When a sheet of W4TeSe7 is calculated with LDA, the mixing energy relative to isostructural WTe2 and WSe2 sheets is -4.002 meV/atom.